formula & system & theory & remark & result \\
\hline
bare, unpassivated (001) surface of the monoclinic polymorph of HfO2 & F atom (bonded to N; one of 2 alike) of intact adsorbed NF3, surface coverage 0.95 nm⁻² & HSE06 ΔSCF on r²SCAN+rVV10 geometries & not checked against measurements; the surface is metastable, as it has a lower form; at best metastable, as a reacted form is lower; less sure, as electrons probably drifted into a level that the hole pulls down & F 1s binding energy shift relative to F bonded to N in gas-phase NF3 -0.11 eV \\
bare Pd(111) & F atom (bonded to 3 Pd of the surface; one of 2 alike) of reacted XeF2 (split into Xe (on Pd) and 2 × F (on Pd)), coverage 0.95 per nm² & RPBE ΔSCF on r²SCAN+rVV10 geometries & not checked against measurements; other products may be lower & F 1s BE shift (after adding the work function of the surface without adsorbates, reference: F attached to Xe in XeF2 vapor) -4.12 eV \\
clean, distorted cubic TaN(100) surface & F atom (bonded to C, and to Ta of the surface) of intact adsorbed CHF3, surface coverage 0.65 nm⁻² & PBEsol ΔSCF on r²SCAN+rVV10 geometries & not checked against measurements; the thin slab distorts; the surface is metastable, as it has a lower form; the slab is probably too thin, so it may be 0.4 eV off & F 1s BE shift (after adding the work function of the surface without adsorbates, reference: F attached to C in CHF3 vapor) -2.11 eV \\
α-cristobalite SiO2(101) with 4.9 single silanols per nm² & F atom (in ClF2; bonded to Cl; F-Cl 1.77 Å) of reacted ClF3 (split into ClF2HO (with OH from the slab, with no bond to the surface) and F (on Si)), coverage 0.61 per nm² & PBEsol ΔSCF on r²SCAN+rVV10 geometries & not checked against measurements; other products may be lower & F 1s core-level shift vs. the mean of the 3 F atoms bonded to Cl in gas-phase ClF3 -3.31 eV \\